Simulation summary

| formula | space group | experimental value | functional | refr. index | linear birefringence |
|---|---|---|---|---|---|
| K2CdSnS4 | Pc, no. 7 | - | r2SCAN, of the electrons alone, at long wavelengths | 2.049 | 0.086 |
| calcium thioaluminate | I-4, no. 82 | - | r2SCAN, of the electrons alone, at long wavelengths | 2.081 | 0.050 |
| RbTiF5 | P4/m, no. 83 | - | r2SCAN, of the electrons alone, at long wavelengths | 1.467 | 0.009 |
| Ca3In2N4 | C2/c | - | r2SCAN, of the electrons alone, at long wavelengths | 2.543 | 0.123 |
| caesium hexafluorotantalate | Pa-3, no. 205 | - | r2SCAN, of the electrons alone, at long wavelengths | 1.435 | 0.000 |
| zinc(II) selenocyanate | I-4, no. 82 | - | r2SCAN, of the electrons alone, at long wavelengths | 1.823 | 0.057 |
| TiGeO4 | I-4m2, no. 119 | - | r2SCAN, of the electrons alone, at long wavelengths | 2.208 | 0.024 |
| RuSi2P2 | Cc, no. 9 | - | r2SCAN, of the electrons alone, at long wavelengths | 4.012 | 0.153 |
| lithium fluoride | P6_3mc, no. 186 | LiF (Fm-3m): refractive index = 1.392 (at 632.8 nm) | r2SCAN, of the electrons alone, at long wavelengths | 1.354 | 0.002 |
| ZnHfF6 | R-3, no. 148 | - | r2SCAN, of the electrons alone, at long wavelengths | 1.483 | 0.009 |
| sodium orthophosphate | Pmn2_1, no. 31 | Na3PO4 (P-421c): refractive index = 1.499 (at 589 nm, middle principal value) | r2SCAN, of the electrons alone, at long wavelengths | 1.473 | 0.004 |
| strontium carbonate | Ama2, no. 40 | SrCO3 (Pnma): refractive index = 1.61 (at 589 nm); SrCO3 (strontianite, Pnma): size of the birefringence = 0.15 (single crystal, at 589 nm) | r2SCAN, of the electrons alone, at long wavelengths | 1.600 | 0.177 |
| SrAlSiH | P3m1, no. 156 | - | r2SCAN, of the electrons alone, at long wavelengths | 3.359 | 0.356 |
| Pb2MgTeO6 | R-3, no. 148 | - | r2SCAN, of the electrons alone, at long wavelengths | 2.251 | 0.009 |
| diboron trioxide | Fdd2, no. 43 | B2O3 (amorphous): refractive index = 1.48 (glass); B2O3 (hexagonal, P3121): size of the birefringence = 0.033 | r2SCAN, of the electrons alone, at long wavelengths | 1.563 | 0.185 |
| half-Heusler VRuSb | - | - | r2SCAN, of the electrons alone, at long wavelengths | 5.169 | 0.000 |